| formula | symmetry | case | functional | remark | result |
|---|---|---|---|---|---|
| Ni(PF3) adsorbed on Si-terminated NiSi2(111) | - | - | r2SCAN+rVV10//rev-vdW-DF2 | the same calculation in rev-vdW-DF2 missed its lab check | energy of formation from Ni(s), HF(g), PH$_3$(g) and H$_2$(g) -3.32 eV |
| gaseous Si(SH)2⁺ | - | doublet, cation of: bis(sulfanyl)silicon | ωB97X-D3(BJ) | - | Si(center)–S(ligand) distance 2.048 Å; angle subtended at Si by two S atoms 117 ° |
| rhombohedral ZnInGaO$_4$ | R3m | Ce-for-Zn substitution (Ce$_{Zn}$), with the pure elements as reservoirs | HSE06 | a hybrid suits this metal reservoir poorly; not checked against measurements | energy of defect formation with the Fermi level at the gap centre -5.87 eV; most stable charge state with the Fermi level at midgap 2 e; ΔE$_f$(q = +2) with the Fermi energy at the VBM -8.91 eV; ΔE$_f$(q = +1) with the Fermi energy at the VBM -6.70 eV |
| aqueous cleavage of the Si-N bond of Si(NHSiH3)2F-NHSiH3 (a cluster model of silicon nitride) by HO2⁻ (keeping its O-O bond) | - | 3 further explicit waters, etchant at 1 mol/L, associative path | ωB97M-V/SMD//B3LYP-D4 | this method missed its lab check | E$_{el}$(product complex) − E$_{el}$(separated reactants) -106.4 kJ mol⁻¹ |
| F⁻-induced scission of the Si-Cl bond of the halogen-etched Si model cluster Si(SiH$_3$)$_3$-Cl in water | - | no further explicit waters, etchant at 1 mol/L, direct path with no adduct | ωB97M-V/SMD//B3LYP-D4 | this method missed its lab check; with so few waters the separated reactants lie too high, so the etchant seems too reactive | complexation free energy at 25 °C (reactant complex minus separated reactants) 16.4 kJ mol⁻¹; Gibbs energy ΔG of the post-reactive complex relative to the reactants at infinite separation (25 °C) -107.4 kJ mol⁻¹ |
| NH$_2$- and NH-covered beta-phase Si$_3$N$_4$(0001) (6.0 and 6.0 per nm², respectively) | - | N atom (in C6H18HfN3; bonded to 2 C and Hf; accepting an H bond from N; one of 3 alike) of the adsorbed product of the step N-H* + HfCp(NMe2)3 → N-Hf(NMe2)3* + CpH, coverage 0.67 per nm² | HSE06 ΔSCF on r2SCAN+rVV10 geometries | not checked against measurements; the product may have lower forms | N 1s BE shift with respect to N attached to 2 C and one Hf in the free CpHf(NMe2)3 molecule -1.61 eV |
| reaction TaH3(Cp)* → TaH3* + (Cp)* on N-terminated ε-TaN(10-11) | - | - | r2SCAN+rVV10//rev-vdW-DF2 | the same calculation in rev-vdW-DF2 missed its lab check; a much lower path may exist; DFT didn't follow the whole path | energy barrier for the surface reaction from the adsorbed initial state 1.91 eV |
| the reaction Al(Me-amd)(CH3)2* → Al(CH3)2* + Me-amd* on Al/Sc-terminated Al3Sc(111) | - | Me-amd: N,N'-dimethylacetamidinate | harmonic transition-state theory on r2SCAN+rVV10//rev-vdW-DF2 | the same calculation in rev-vdW-DF2 missed its lab check on barriers | log10(k$_f$/s⁻¹) at 200 °C 8.5; log10(k$_f$/s⁻¹) at 300 °C 9.2; log10(k$_f$/s⁻¹) at 400 °C 9.6; log10 of the site-normalized backward rate constant in s⁻¹ at unit coverages, 300 °C 5.5; log10 of the reactive sticking probability at 300 °C -0.5 |
| amorphous In-Ga-Zn-O (In:Ga:Zn = 3:1:2) | - | O atom (bonded to 2 In and 2 Zn; 3.60 Å from the defect) at an O vacancy (charge +2; the missing O was bonded to 4 In; nearest metals In at 2.0 Å, In at 2.3 Å, In at 2.4 Å, In at 2.4 Å and Ga at 3.3 Å) | LAK on r2SCAN geometries | such values missed their lab check; a learned potential made the glass; includes a lasting rearrangement of the glass | C_Q(¹⁷O) 2.08 MHz |
| Y + W system (two neutral atoms in free space) | - | lowest electronic state found, relative to the separate atoms | scalar-relativistic Hartree-Fock | not checked against measurements; lacks spin-orbit coupling, which matters here | potential energy of interaction with the atoms 1.1 Å apart 145.8 eV; potential energy of interaction with the atoms 1.2 Å apart 93.81 eV; potential energy of interaction with the atoms 1.3 Å apart 60.74 eV; potential energy of interaction with the atoms 1.4 Å apart 39.44 eV; potential energy of interaction with the atoms 1.5 Å apart 25.79 eV; potential energy of interaction with the atoms 1.6 Å apart 16.62 eV |
| substrate-free Hf$_{0.5}$Zr$_{0.5}$O$_2$ film with a thickness of 6 cation layers, cut parallel to the (001) plane of the polar Pca21 crystal | - | polar axis c, Hf and Zr in alternate planes, with 1 H2O taken up on each face and 1 × (H⁺ taken off on the positive face and H⁺ added on the negative face) per 26 Å² cell | one-shot HSE06 on r2SCAN+rVV10 orbitals and geometries | not checked against measurements | specific surface energy (mean of both faces, relative to the crystal and free H2O at 0 K) 0.70 J/m²; total energy referenced to the bulk monoclinic (P21/c) crystal and isolated H$_2$O molecules at T = 0 K 259.5 meV per cation; polymorph energy of the bulk from which the slab was cut, measured from the monoclinic (P21/c) bulk 66.7 meV per cation |
| amorphous In-Ga-Zn-O (In:Ga:Zn = 1:2:1) | - | Ga atom (bonded to 4 O at 1.81 to 1.87 Å), defect-free, quenched sample 3 | HSE06 on r2SCAN geometries | such values missed their lab check; a learned potential made the glass | ⁷¹Ga quadrupolar coupling constant C_Q 21.0 MHz |
| the aqueous cleavage of the Si-Si bond of SiH2F-SiH3 (a cluster model of silicon) by water | - | 3 further explicit waters, in pure water, associative path | ωB97M-V/C-PCM//B3LYP-D4 | this method missed its lab check; the vibrations don't confirm a saddle | relative Gibbs energy of TS2 (Si-Si cleavage, 25 °C, separated reactants = 0) 102.8 kJ mol⁻¹ |
| rs-MgO (16-f.u. supercell, 2 Mg replaced with Be) | - | one quasi-random cell, (111) film at 0% biaxial strain, space group Cm, pseudocubic axes a ≤ b ≤ c | PBEsol on r2SCAN+rVV10 geometries | this method missed its lab check | high-frequency dielectric constant along a 3.18; ε$_∞$ (E ∥ b) 3.18; optical dielectric constant along the c axis 3.20 |
| θ-CuAl$_2$(001) slab with Al termination and a NH adsorbate layer | - | 1.46 nm² cell | rev-vdW-DF2 | not checked against measurements | adlayer formation energy per adsorbate at 0.7/nm², with gaseous NH$_3$ and H$_2$ as reference states -1.33 eV; adlayer formation energy per adsorbate at 2.7/nm², with gaseous NH$_3$ and H$_2$ as reference states -1.49 eV; adlayer formation energy per adsorbate at 5.5/nm², with gaseous NH$_3$ and H$_2$ as reference states -1.51 eV |
| gas-phase dissociative electron attachment e⁻ + LaHEt2 → LaHEt + C2H5⁻ | - | - | ωB97M-V//ωB97X-D3(BJ) | not checked against measurements | E$_{th}$ (thermochemical, 0 K) 3.00 eV |
| α-quartz SiO2(0001) with 9.7 F per nm² | - | recoil ejection of SiF2 from the surface, kick along the outward normal to the group SiF2 as a whole, which has 2 Si-O bonds to the surface and whose Si lies 1.29 Å below the highest atom, 1.44 nm² cell at 0 K | r2SCAN molecular dynamics | not checked against measurements; may be off, as the trajectory didn't conserve energy well; the threshold for a recoil of one of its atoms alone could be quite different | threshold recoil energy (at which the Si leaves as SiF2O) 17.4 eV |
| second transition state (TS2) in the mechanism by which NH$_3$ cleaves the Si–O bond of SiF$_3$-OSi(OH)$_3$ (a cluster representing SiO$_2$) in water | - | 3 further explicit waters, etchant at 1 mol/L, associative path; at this point: Si-O forms | B3LYP-D4/C-PCM | - | Si(central)–O(leaving) bond length 1.669 Å; modulus of the imaginary frequency ω$_i$ 86 1/cm; bond-forming Si–O distance 2.709 Å; forming bond–leaving group bond angle 77 ° |
| an O vacancy near the interface of amorphous HfO2 on amorphous InGaZn4O7 | - | 0.6 Å into the amorphous InGaZn4O7 from interface 1, total charge 0, reaction: the O vacancy + H2 → 2 H on its cations | RPBE | one path at one site in one model; the H2 is bound to the site; the reactants have a lower arrangement; not checked against measurements | initial-state energy relative to the isolated neutral site and gas-phase H$_2$ 1.88 eV |
| Ca/Si co-substituted wurtzite AlN with cation-site fractions of 16.7% Ca and 16.7% Si | - | (0001) film at -3% biaxial strain, one quasi-random Al32Ca8Si8N48 cell, single domain | LDA | not checked against measurements | 31 component of the piezoelectric stress tensor e -0.79 C/m2; 15 component of the piezoelectric stress tensor e -0.64 C/m2; substrate-clamped piezoelectric coefficient (e$_{31}$,f) -1.04 C/m2 |
| single Mo adatom on a pseudomorphic Mo bilayer on the W(110) surface | - | - | transition-state theory on r2SCAN+rVV10 | not checked against measurements; the added element's arrangement is assumed | surface-diffusion hop rate per path, lowest-barrier direction, 25 °C 84 s⁻¹; surface-diffusion hop rate per path, lowest-barrier direction, 100 °C 10000 s⁻¹; surface-diffusion hop rate per path, lowest-barrier direction, 250 °C 2.5e+06 s⁻¹; surface-diffusion hop rate per path, lowest-barrier direction, 400 °C 5.2e+07 s⁻¹ |
| Al atom adsorbed on the Ru(0001) surface | - | - | r2SCAN+rVV10//rev-vdW-DF2 | the same calculation in rev-vdW-DF2 missed its lab check | formation energy with respect to Al(s) -0.79 eV |
| CH$_3$N(C)CHCH(O)N(CH)CH$_3$(a) → CH$_3$N(C)CH(O)CHN(C)CH$_3$(a) + H(a) on the Co(0001) facet | - | - | optB88-vdW//rev-vdW-DF2 | the same calculation in rev-vdW-DF2 missed its lab check | energy barrier for the surface reaction from the adsorbed initial state 0.19 eV |
| vacant O site near the boundary between non-crystalline Al$_2$O$_3$ and non-crystalline InGaZn$_4$O$_7$ | - | 0.4 Å into the amorphous Al2O3 from interface 2, at a site bonded to 2 Al + 1 In | HSE06 | one site in one model | total spin magnetic moment (q = +1) 1 Bohr magnetons; d$_{min}$(Al-In) across the vacancy, q = +1 3.38 Å; largest Hirshfeld-projected spin on any one atom, an In atom, charge state +1 0.31 Bohr magnetons |
| wurtzite GaN with Ca on 16.7% of the cation sites and Ti on 16.7% of the cation sites | - | (0001) film at +2% biaxial strain, one quasi-random Ga32Ca8Ti8N48 cell | r2SCAN+rVV10 | this method missed its lab check | ε$_∞$ perpendicular to c 6.14; ε$_∞$ parallel to c 6.21 |
| *SiH$_2$N(C(CH$_3$)(NCH$_3$))(CH$_3$) → *SiHN(C(CH$_3$)(NCH$_3$))(CH$_3$) + *H over Ni(111) | - | - | rev-vdW-DF2 | - | TS Si···H distance (bond cleavage) 2.01 Å; ν$_{imag}$ of the transition state (magnitude, slab frozen) 549 1/cm; Bader charge on the adsorbate in the transition state (net) -0.10 e; change in forward activation energy on including zero-point energy -0.10 eV |
| InN | - | Ce-for-In substitution (Ce$_{In}$) | r2SCAN with HSE06 band edges | a further charge may be stable; this method missed its lab check | highest stable charge state 1 e; lower end of the stable charge-state range 0.00 e |
| polar orthorhombic (Pca2_1) Hf$_{0.5}$Zr$_{0.5}$O$_2$, Y on 12.5% of cation sites, Ce on 6.25% of cation sites, compensating O vacancies on 3.12% of O sites | - | stress-free, one quasi-random Hf13Zr13Y4Ce2O62 cell | r2SCAN+rVV10 | the polar phase is strongly distorted; a more distorted form of the stress-free polar phase is lower | direction-averaged clamped-strain static permittivity 28.1; clamped static relative permittivity along a (long axis) 23.0; κ along b (static, fixed strain) 27.3; κ along the polar axis c (static, fixed strain) 34.0 |
| amorphous In-Ga-Zn oxide (In:Ga:Zn = 1:4:1) | - | Ga atom (bonded to 5 O at 1.90 to 1.99 Å), defect-free, quenched sample 2 | HSE06 on r2SCAN geometries | such values missed their lab check; a learned potential made the glass | ⁷¹Ga quadrupolar coupling constant C_Q 21.5 MHz |
| N on O's site in amorphous In-Ga-Zn oxide (In:Ga:Zn = 5:1:6) | - | at an O site originally bonded to Zn at 1.91 Å, Zn at 1.93 Å, Zn at 1.94 Å, Zn at 1.98 Å | DD-PBE0 | a learned potential made the glass; not checked against measurements, and a related check on crystals missed; a single hole may be bound too weakly; one site in one model | effective correlation energy U_eff 0.33 eV |
| Se + Pt system (two neutral atoms in free space) | - | lowest electronic state found, the interaction energy over the bare nuclei's repulsion | scalar-relativistic r2SCAN | not checked against measurements; lacks spin-orbit coupling, which matters here | V(r)/[Z₁Z₂e²/(4πε₀r)] at a separation of 1.8 Å -5.27e-05; V(r)/[Z₁Z₂e²/(4πε₀r)] at a separation of 2 Å -0.000201 |
| Si(100)-(2×1):Cl with one Cl on each dimer atom | - | etch step (*Si)2(*SiCl)Si• + HBr(g) → (*Si)2(*SiCl)SiBr + H(g) (the dangling bond taking Br from HBr), 1.18 nm² cell | r2SCAN+rVV10 | this method missed its lab check on barriers; semilocal DFT tends to lower or remove radicals' barriers | intrinsic barrier from the adsorbed state 0.56 eV; transition state energy with respect to the separated reactants 0.31 eV; backward barrier from the adsorbed product state 0.07 eV; highest overall barrier between any state and a later state, with the desorption step counted 0.56 eV |